{"compound": "P63mc 4H-SiC with 2.08% As occupancy of the Si sublattice (1.0×10²¹ cm⁻³)", "system": "periodic array of neutral dopants, site beside 4 C (quasi-cubic), at the undoped r2SCAN lattice, site symmetry 3m, no spin-orbit coupling", "method": "TASK on r²SCAN geometries", "remark": "the same calculation in HSE06 missed its lab check; another form is close in energy, and other methods may prefer it", "Drude effective mass in the c direction of the dopant-free host with the same number of electrons in rigid bands [mₑ]": 0.554, "m_opt,⊥c (undoped host, RBA, matched electron concentration) [mₑ]": 0.371}
{"compound": "a Si dangling bond (backed by two Si and one O) with added H near the interface of La-doped HfO2/SiO2 on Si(001)", "system": "0.4 Å into the Si from interface 4, the lower (001) face of Si against SiO2", "method": "r2SCAN", "remark": "one site in one model; a lower structure may be missing; the same calculation in HSE06 missed its lab check", "binding energy referenced to interstitial hydrogen 6.5 Å inside the silicon (positive when bound, Fermi level at the silicon valence band edge) [eV]": 2.35, "binding energy E_b vs. H_i located 6.5 Å into the Si (E_F at mid-gap of Si, positive = bound) [eV]": 2.73, "energy released on capture of an interstitial H atom from 6.5 Å inside the Si (E_C − E_F = 0 in Si) [eV]": 2.68}